## α-gallium mononitride, Rh-on-Ga substitution (RhGa), charge +1, spin 1/2, about C1 symmetry, nucleus: Ga with 4 N at 1.93 to 1.98 Å, 3.25 Å from the atom with the most spin
r2SCAN on HSE06 geometries results
remark: the isotropic part lacks core polarization; in a test radical the isotropic part was over 25% off the all-electron value
Fermi contact term for ⁶⁹Ga: 37.3 MHz
b(⁶⁹Ga) (axial hf term, A∥ = a + 2b): 3.17 MHz